NbP (niobium phosphide) (space group I4$_1$md) / DFT (r2SCAN) / magnetic moment: 0.00 μB/atom
Ti4Ga2N (space group P4/mmm) / DFT (r2SCAN) / magnetic moment: 0.00 μB/atom
YNi2Si2 (space group Pbcm) / DFT (r2SCAN) / magnetic moment: 0.00 μB/atom
Zr$_3$P (space group Pnma) / DFT (r2SCAN) / magnetic moment: 0.00 μB/atom
RbC$_9$ (space group C2/m) / DFT (r2SCAN) / magnetic moment: 0.00 μB/atom
Mg$_2$Ir$_2$Be (space group P4/mbm) / DFT (r2SCAN) (remark: the magnetic order is undecided) / magnetic moment: 0.00 μB/atom
V6CN2 (space group P312) / r2SCAN+rVV10 / magnetic moment: 0.00 μB/atom
Ti$_3$VC$_4$ (space group R$\bar{3}$m) / DFT (r2SCAN) / magnetic moment: 0.00 μB/atom